Computed values

Within phonons at Γ and the response to a field (r2SCAN+rVV10), AgHg2AlTe4 (space group I-42m) is found to have a static dielectric constant ε_s (AMSET input) of 17.2 and an effective polar-mode energy E_po of 10 meV.
LiCaAs (space group Pnma) was studied in phonons at Γ and the response to a field (r2SCAN), where its static dielectric constant ε_s (AMSET input) equals 16.5 and its effective polar-mode energy E_po equals 31 meV.
huanzalaite (MgWO4) was studied in phonons at Γ and the response to a field (r2SCAN), where its static dielectric constant ε_s (AMSET input) equals 13.3 and its effective polar-mode energy E_po equals 77 meV.
Within phonons at Γ and the response to a field (r2SCAN+rVV10), orthorhombic Ca2ZnP2 (space group Cmc21, orthorhombic) is found to have a static dielectric constant ε_s (AMSET input) of 15.5 and an effective polar-mode energy E_po of 39 meV.
Within phonons at Γ and the response to a field (r2SCAN+rVV10), chalcopyrite CdGeP2 (space group I-42d, tetragonal) is found to have a static dielectric constant ε_s (AMSET input) of 13.0 and an effective polar-mode energy E_po of 39 meV.
Al4Bi3As (space group P-43m) was studied in phonons at Γ and the response to a field (r2SCAN+rVV10), where its static dielectric constant ε_s (AMSET input) equals 15.0 and its effective polar-mode energy E_po equals 31 meV.
Within phonons at Γ and the response to a field (r2SCAN), monoclinic Zn3TeSe2 (space group Cc, monoclinic) is found to have a static dielectric constant ε_s (AMSET input) of 10.0 and an effective polar-mode energy E_po of 29 meV.
NaLaSe4 (space group P4/nbm) was studied in phonons at Γ and the response to a field (r2SCAN+rVV10), where its static dielectric constant ε_s (AMSET input) equals 11.6 and its effective polar-mode energy E_po equals 23 meV.
Within phonons at Γ and the response to a field (r2SCAN+rVV10), tetragonal Al2BiAs (space group I-42d, tetragonal) is found to have a static dielectric constant ε_s (AMSET input) of 13.0 and an effective polar-mode energy E_po of 38 meV.
Within phonons at Γ and the response to a field (r2SCAN+rVV10), half-Heusler YNiSb is found to have a static dielectric constant ε_s (AMSET input) of 19.5 and an effective polar-mode energy E_po of 26 meV.
Within phonons at Γ and the response to a field (r2SCAN+rVV10), hexagonal Ba3(BO3)As (space group P63/mmc, hexagonal) is found to have a static dielectric constant ε_s (AMSET input) of 13.5 and an effective polar-mode energy E_po of 31 meV.
monoclinic Sr3P14 (space group P21/c, monoclinic) was studied in phonons at Γ and the response to a field (r2SCAN), where its static dielectric constant ε_s (AMSET input) equals 13.3 and its effective polar-mode energy E_po equals 14 meV.
monoclinic As2Te3 was studied in phonons at Γ and the response to a field (r2SCAN+rVV10), where its static dielectric constant ε_s (AMSET input) equals 90.2 and its effective polar-mode energy E_po equals 16 meV.
Within phonons at Γ and the response to a field (r2SCAN+rVV10), trigonal BiGeTe3 (space group P-31m, trigonal) (temperature: 600, bands: hse06, carriers: electrons, doping: 19) is found to have a static dielectric constant ε_s (AMSET input) of 28.4 and an effective polar-mode energy E_po of 14 meV.
orthorhombic Rb2As3 (space group Fmmm, orthorhombic) was studied in phonons at Γ and the response to a field (r2SCAN+rVV10), where its static dielectric constant ε_s (AMSET input) equals 7.7 and its effective polar-mode energy E_po equals 13 meV.
Within phonons at Γ and the response to a field (r2SCAN), Cd2SeS (space group Pna21) (temperature: 600, bands: hse06, carriers: electrons, doping: 19) is found to have a static dielectric constant ε_s (AMSET input) of 9.4 and an effective polar-mode energy E_po of 30 meV.